Calculated properties

ScCuZnAl (space group F-43m) / DFT-PBEsol / wavenumber of the lowest-lying optical phonon at the Brillouin zone centre (negative if imaginary) 130.8 cm^-1 / total EPC strength λ 0.268 / mean free path le of conduction electrons at 300 K 11.91 nm